Compound  Space group  Case  Method  Remark  Result  observed
stannite Ag2CoSnS4  -  -  MS-PBEl  -  net magnetic moment 0.38 μB per atom  -
B1 yttrium nitride  -  -  TASK  -  calculated band gap 1.13 eV  band gap = 1.5 eV
Zr3Pd4In2  No. 164  under 6 GPa pressure  HISS  -  density of states within about 0.2 eV of the Fermi level 0.338 states/eV per atom  -
CuF3  C2/m  +3% shear strain between [010] and [001]  r2SCAN+D3(BJ)  -  mean distance to the nearest neighbour 1.901 Å; shortest distance from F to its first shell of neighbours 1.900 Å; longest distance from F to its first shell of neighbours 1.903 Å  -
FeCo4Ni4  No. 139  -  DFT (PBEsol)  -  density of states within about 0.2 eV of the Fermi level 1.025 states/eV per atom; spin polarisation near the Fermi level -67.96 %; largest spin moment on one atom 2.573 μB  -
rock-salt indium nitride  No. 225  with the lattice vectors of HfN  rev-vdW-DF2  -  calculated smallest direct gap 1.780 eV  unstrained InN (P63mc): band gap = 0.7 eV (approximate)
CoNiAl2  Pmma  +1% biaxial strain in the (010) plane  vdW-DF-cx  -  density of states within about 0.2 eV of the Fermi level 0.527 states/eV per atom  -
BiNbO4  Cmc21  -2% uniaxial strain along [010]  hybrid DFT (HSE06)  -  calculated band gap 3.63 eV  unstrained BiNbO4 (phase not stated): band gap = 2.6 eV
SNF  No. 114  -  HSE06+D3(BJ)  -  onset of strong absorption (10 per μm) 5.617 eV; reflectance at 589 nm 8.511 %; refractive index at 589 nm 1.824; extinction coefficient at 589 nm 0.000; refractive index at 193 nm 2.158; extinction coefficient at 193 nm 0.961  -
PbBeZn2S4  No. 156  -  DFT (LDA)  doubtful: the gap is so narrow that the bands may be inverted  hole mass (harmonic mean over directions) 0.519 m_e  -
MgHgSeTe  No. 25  -  PET-OMat-S (machine-learned potential)  -  formation energy -0.60 eV per atom  -
Mn14FeAl  No. 38  -  SevenNet-0 (machine-learned potential)  -  volume 11.0 Å³ per atom  -
ScPt2Cd  P4/mmm  -  MACE-MPA-0 (machine-learned potential)  -  formation energy -0.88 eV per atom  -
CuSnSb2  I-42d  at 1.5 GPa  PET-MAD-S 1.6 (machine-learned potential)  -  volume 28.7 Å³ per atom  -
BaAgGa3  I4mm  -  PET-OMat-S (machine-learned potential)  -  volume 23.9 Å³ per atom  -
InGa5P3Sb3  P3m1  -  PET-OMat-S (machine-learned potential)  without LO-TO splitting  highest zone-center phonon frequency 333 cm⁻¹  -